Computed values

CsRbYb2Bi2 (space group P4mm) | r2SCAN + spin-orbit coupling | r2SCAN band gap with spin-orbit coupling 0.00 eV